Simulation summary

## interstitial-site O at the 86° asymmetric boundary joining (8 $\bar{9}$ 1 5) and (4 $\bar{3}$ $\bar{1}$ $\bar{1}$5) grain surfaces in Ru (hcp), rank 3 among 143 sites, lowest MLIP energy first, solute density 0.97 nm⁻²
r2SCAN meta-GGA results
remark: not checked against measurements
segregation energy relative to the most stable bulk Ru site (negative = bound): -2.10 eV